formula & space group & method & result \\
\hline
NdMn12 & I-4m2 & r²SCAN & interband ε2 (0.5 eV) 35; interband ε2 (0.75 eV) 43; interband ε2 (1 eV) 34; interband ε2 (1.25 eV) 31; interband ε2 (1.5 eV) 26; interband ε2 (2 eV) 18 \\
Na4LiPa3S8 & R-3m & HSE & calculated gap of one spin 3.39 eV \\
Ti$_4$Al$_5$ & I4/mmm, #139 & r²SCAN & formation energy -0.39 eV/atom \\
Cd$_2$PaPuO$_8$ & Cmmm, #65 & r²SCAN & electrons per atom (filled shells, Cd 4d) 9.9; band centre from the valence band top (filled shells, Cd 4d) -6.40 eV; electrons per atom (filled shells, Pa 6d) 1.5; band centre from the valence band top (filled shells, Pa 6d) -2.99 eV; electrons per atom (filled shells, Pa 5f) 1.6; band centre from the valence band top (filled shells, Pa 5f) -1.56 eV \\
Ba2Pd3Bi5 & Ibam & r²SCAN+rVV10 & volume 28.1 Å³/atom \\
LaNi$_2$Cu$_{10}$ & Fmmm, #69 & r²SCAN & quadrupole coupling size (Ni) 13.0 MHz; highest NQR line (Ni) 7.25 MHz \\
La$_7$Co$_2$In$_2$ & Cmmm, #65 & r²SCAN & interband ε2 (3 eV) 13; interband ε2 (5 eV) 6.1 \\
MgHgZnF$_6$ & P$\bar{3}$1c, #163 & r²SCAN & energy above hull 29 meV/atom; cohesive energy 3.64 eV/atom; density 5.77 g/cm³; formation energy with spin-orbit coupling -2.643 eV/atom \\